First-principles data

At the DFT-PBE level, CO2 in Fm-3m shows a near-Fermi-level density of states (DOS, window half-width ≈ 0.2 eV) of 0.725 states/eV per atom, a mean Fermi velocity ⟨vF⟩ of 3.759 10⁵ m/s and a ΔE relative to P41212 of 3114 meV atom⁻¹. According to r²SCAN+D3(BJ), LiGd2ZnIn2 in P-6m2 has a near-Fermi-level density of states (DOS, window half-width ≈ 0.2 eV) of 0.502 states/eV per atom, a spin polarisation in the vicinity of the Fermi level of -24.68 % and a maximum site-projected spin moment of 6.987 μ_B. According to PBE+D4, In3Ga2NSb4 in R3m has a near-Fermi-level density of states (DOS, window half-width ≈ 0.2 eV) of 0.142 states/eV per atom. At the PBE+D3(BJ) level, GaSbP2 in P3m1 (on the lattice of GaAlP2) shows a near-Fermi-level density of states (DOS, window half-width ≈ 0.2 eV) of 0.416 states/eV per atom. At the DFT-PBEsol level, Ag5CuSn2 in Pmm2 (+1.5% uniaxial strain along [100]) shows a near-Fermi-level density of states (DOS, window half-width ≈ 0.2 eV) of 0.260 states/eV per atom, a strain energy Es of 1.170 meV atom⁻¹ and an axial stress under uniaxial loading (tensile positive) of 1.510 GPa. According to DFT-r2SCAN, ordered NiPtGe0.5Si1.5 in Pm (under uniaxial strain of -1.6% in the [010] direction) (remark: doubtful: the k-mesh, or the interpolation on it, may be too coarse) has a near-Fermi-level density of states (DOS, window half-width ≈ 0.2 eV) of 0.277 states/eV per atom. At the DFT-PBEsol level, Ca3NbCAs2 in P-6m2 shows a near-Fermi-level density of states (DOS, window half-width ≈ 0.2 eV) of 0.577 states/eV per atom. According to DFT-PBEsol, FePtNi6 in P4/mmm (-1.5% isotropic strain within the (001) plane) has a near-Fermi-level density of states (DOS, window half-width ≈ 0.2 eV) of 1.247 states/eV per atom, a spin polarisation in the vicinity of the Fermi level of -62.17 %, a maximum site-projected spin moment of 2.782 μ_B, a strain energy Es of 4.963 meV atom⁻¹ and an average in-plane normal stress (+ tensile, − compressive) of -4.773 GPa.